{"compound": "orthorhombic tantalum oxide (Ta₂O₅)", "space_group": "#59", "system": "In replacing Ta (InTa), 25% In", "method": "PBEsol", "a-axis length [Å]": 3.850, "lattice constant b [Å]": 13.40, "c [Å]": 3.889, "average bond length at the dopant site (6 nearest neighbors) [Å]": 2.205, "ΔV_atom/V_atom [%]": 3.823}
{"compound": "ZnIn8", "space_group": "I4/mmm", "method": "PBEsol", "a-axis length [Å]": 9.847, "c [Å]": 4.466, "ρ_calc [g/cm3]": 7.545, "average nearest-neighbor distance ⟨d_NN⟩ [Å]": 3.175, "minimum distance between any two atoms [Å]": 3.161}
{"compound": "cubic CdSe", "space_group": "#216", "system": "Te replacing Cd (TeCd), 6.25% Te", "method": "HSE06", "a-axis length [Å]": 6.180, "average bond length at the dopant site (4 nearest neighbors) [Å]": 2.964, "ΔV_atom/V_atom [%]": 1.765}
{"compound": "Ag2Se", "space_group": "Pnma", "method": "PBEsol", "a-axis length [Å]": 6.998, "lattice constant b [Å]": 4.819, "c [Å]": 6.909, "ρ_calc [g/cm3]": 8.401, "average nearest-neighbor distance ⟨d_NN⟩ [Å]": 2.683, "minimum distance between any two atoms [Å]": 2.650, "measured": "Ag2Se (orthorhombic, P212121): density = 8.2 g/cm³"}